Calculated properties

Q: What does DFT-r2SCAN give for Hf4Pt4Zn3Hg [P-1]?
A: The volume is 17.5 Å³/atom.

Task: estimate the DFT-r2SCAN result for Ti2ZrVGe2 [P-4m2] (-1.5% biaxial strain in the (001) plane).
Answer: volume 16.4 Å³/atom

Q: What does r2SCAN-L give for Zn2PbO4 [Cmmm]?
A: The volume is 12.8 Å³/atom.

Q: What does DFT-PBEsol give for Sc5FePo6 [P-31m] (remark: not the ground state)?
A: The volume is 26.4 Å³/atom.